Simulation summary

## a-In–Ga–Zn–O with cation ratio In:Ga:Zn = 1:3:2, Zn atom (bonded to 4 O; 2.68 Å from the defect) at interstitial H (charge +1; as a hydroxyl; nearest metals Ga at 2.5 Å, In at 2.6 Å, Zn at 2.7 Å, Ga at 2.9 Å and Ga at 3.3 Å)
LAK on r²SCAN geometries results
remark: such values missed their lab check; a learned potential made the glass; the sign means little, as η is near 1
quadrupole coupling C_Q of ⁶⁷Zn: 25.1 MHz